Simulation summary

Q: What does HSE06 give for substitutional Y on the Ge site in quartz-type GeO$_2$ (charge 0, spin 1/2, about C1 symmetry, nucleus: Y with 6 O at 2.04 to 3.05 Å, part of the defect, 2.48 Å from the atom with the most spin) (remark: a lower, rearranged state exists; the isotropic part lacks core polarization)?
A: The yttrium-89 principal hyperfine coupling closest to zero is 4.78 MHz, the ⁸⁹Y principal hyperfine coupling constant (intermediate in magnitude) is 4.82 MHz and the largest-magnitude principal value of the ⁸⁹Y hyperfine tensor is 4.97 MHz.

Q: What does HSE06 give for a pair made of substitutional N on the O site and substitutional N on the O site in cubic Y$_2$O$_3$ (charge -1, spin 1/2, about C2 symmetry, nucleus: Y with 5 O at 2.24 to 2.37 Å and 1 N at 2.28 Å, 2.28 Å from the atom with the most spin, mean of 2 alike) (remark: this charge is never the stable one; the isotropic part lacks core polarization)?
A: The yttrium-89 principal hyperfine coupling closest to zero is 3.43 MHz, the ⁸⁹Y principal hyperfine coupling constant (intermediate in magnitude) is 4.17 MHz and the largest-magnitude principal value of the ⁸⁹Y hyperfine tensor is 4.48 MHz.

Q: What does HSE06 give for substitutional Y on the Zr site in ordered Hf$_{0.5}$Zr$_{0.5}$O$_2$ (Pc) (polar orthorhombic phase, Hf and Zr in alternate (001) planes, charge 0, spin 1/2, about C1 symmetry, nucleus: Y with 7 O at 2.15 to 2.38 Å, part of the defect, 2.38 Å from the atom with the most spin) (remark: a lower, rearranged state exists; the isotropic part lacks core polarization)?
A: The yttrium-89 principal hyperfine coupling closest to zero is 0.17 MHz, the ⁸⁹Y principal hyperfine coupling constant (intermediate in magnitude) is 1.73 MHz and the largest-magnitude principal value of the ⁸⁹Y hyperfine tensor is 1.84 MHz.